Computed values

Compound, Space group, System, Functional, Remark, Result
"lone Pd adatom on a suspended 1H-MoS2 sheet, one layer thick, strained 4% in biaxial tension, with two nearest S vacancies on opposite surfaces", -, -, RPBE on r2SCAN+rVV10 geometries, not checked against measurements; assumes that the spin changes freely; leaving the opening costs more, penetration barrier through the sheet from the landing site 1.73 eV
bare Ta(110) surface, -, "ordered monolayer of the thiol C6H5F9S (R-SH → RS* + ½ H2, R = 1H,1H,2H,2H-perfluorohexyl), 2.61 molecules per nm², 1 per cell", rev-vdW-DF2, this kind of calculation missed its lab check; such changes were mostly too negative, work function shift relative to the uncoated surface -0.96 eV
interstitial oxygen near the interface between amorphous HfO2 and the underlying amorphous In2O3, -, "6.9 Å into the amorphous In2O3 from interface 1, bonded to 2 O at charge +2, bonded to 4 In at charge -2", TASK, one site in one model; shallow levels aren't counted; its depth differs with its charge, "stable charge state at the a-In2O3 VBM 2 e; q(EF = E_CBM), a-In2O3 -2 e"
amorphous oxide of Ga and Zn in the atomic ratio 1:1, -, "Zn atom (bonded to 4 O; to 5 O without the defect; 3.76 Å from the defect) at interstitial H (charge -1; as H on metal; nearest metals Ga at 1.5 Å, Zn at 2.1 Å, Ga at 2.7 Å, Zn at 2.9 Å and Ga at 3.1 Å)", LAK on r2SCAN geometries, such values missed their lab check; a learned potential made the glass; usually not the lowest form at this charge; includes a lasting rearrangement of the glass, ⁶⁷Zn NMR quadrupolar coupling parameter C_Q 44.2 MHz
cubic C, No. 227, "substitutional rhodium impurity, charge +1, atom: C with 3 C at 1.50 to 1.51 Å and 1 Rh at 1.82 Å, 1.8 Å from the defect", HSE06 ΔSCF on r2SCAN geometries, such values missed their lab check; one k-point can split like atoms by about 0.3 eV, C 1s core-level shift relative to the perfect crystal 0.32 eV
the gas-phase reaction Fe(Me-amd)3 + H2O → Fe(OH)(Me-amd)2 + HMe-amd, -, "Me-amd: N,N'-dimethylacetamidinato", PBE0-D3(BJ), not checked against measurements; a ground state's spin is unsure, "ΔS(298 K, 1 bar) for the reaction 51 J/(mol K)"
"HfO2:Y,V (3.12 and 3.12 cat%, respectively) in the monoclinic P21/c phase", -, "stress-free, one quasi-random Hf30YVO64 cell", r2SCAN+rVV10, not checked against measurements, BH 169 GPa; shear modulus (Voigt–Reuss–Hill average) 94 GPa
zinc-blende AlAs, -, "hydrogen–carbon complex (H(i)–C(As)), charge 0, C3v symmetry", RPBE at r2SCAN's lattice, -, "C–H bond length at the defect (64-site supercell, single k-point) 1.126 Å"